Computed values

When Zn2Ir3Hf2 (C2/m, no. 12) is calculated with r2SCAN, the average interband contribution to Im(ε) in the 800–2500 nm range is 23.

When cubic perovskite HfBaS3 is calculated with r2SCAN+rVV10, the incompressibility is 84 GPa.

We ran r2SCAN+U on Ba3Ce2O6 (C2/m) and found that its convex hull distance ΔE_hull is 99 meV atom⁻¹ and its calculated density is 5.86 g/cm3.

When Ni7Rh2Cu (P-1) is calculated with r2SCAN, the average volume per atom is 11.4 Å³/atom.

When InFr4SbCl12 (P4/mmm, no. 123) is calculated with r2SCAN+rVV10, the formation energy from the elements is -1.76 eV atom⁻¹.

We ran r2SCAN on InCuZrHf (P4mm, no. 99) and found that its electric field gradient Vzz at In is -10.7 ×10²¹ V/m², its asymmetry parameter of the electric field gradient at In is 0.00, its unsigned quadrupole coupling constant (QCC) of In is 200 MHz and its highest In NQR frequency is 33.4 MHz.

When AuPd3Te8 (C2/m, no. 12) is calculated with r2SCAN+rVV10, the calculated electronic band gap is 0.00 eV.

When RbNb3O12Te2 (Pbcm, no. 57) is calculated with HSE06, the calculated electronic band gap is 3.86 eV.

We ran r2SCAN on Ni3Co (Pmmm, no. 47) (remark: metallic, and in good metals electrons carry most of the heat) and found that its ratio of bulk to shear moduli (K/G) is 2.14, its longitudinal sound velocity is 6.24 km s⁻¹, its speed of sound (transverse waves) is 3.35 km s⁻¹, its Debye-averaged speed of sound is 3.74 km s⁻¹, its ΘD is 507 K and its minimum lattice thermal conductivity κ_min is 1.5 W/mK.

We ran r2SCAN+rVV10 on P2O3 (P21, no. 4) and found that its CB effective mass mn* within the layers is 1.4 m0, its density of states effective mass for electrons is 3.1 m0, its effective density of states for electrons at T = 300 K is 1.4e+20 per cm³, its energy distance from the lowest conduction band to the next is 0.20 eV, its hole effective mass mp* is 0.98 m0 and its intralayer hole effective mass is 0.79 m0.

We ran r2SCAN on IrCoMg2As2 (Ibam, no. 72) and found that its DOS at the Fermi level is 0.32 per eV per atom.

When ordered BaI1.5Br0.5 (C2/m, no. 12) is calculated with r2SCAN+rVV10, the electron effective mass along the b axis is 0.95 m0, the effective electron mass at 2° to the c direction is 1.1 m0 and the conduction-band effective mass 2° off the bc-plane normal is 2.6 m0.